First-principles data

According to GAM, the (11-20) surface of MgZn3Te4 (space group P3m1) (4.3 Å film) has an ionization potential of 5.61 eV.

According to r²SCAN, Zr2Ti4MoN7 (space group C2/m) (remark: doubtful: it includes the strain energy of another functional's geometry) has an E_f of -1.70 eV/atom.

According to PET-OMat-S (machine-learned potential), zinc substituting for silver (Zn_Ag) in tetragonal Mg₄RhAg (space group #123) (1 in 4) has a substitutional energy of 0.34 eV.

According to SOGGA, the (100) surface of tetragonal U₂Pd₂In (space group #127) (7.5 Å film) has a mean density of states in a window of roughly ±0.2 eV centred on EF of 1.866 states/eV per atom, a spin polarization near EF of 9.50 % and a largest atomic spin magnetic moment of 0.317 Bohr magnetons.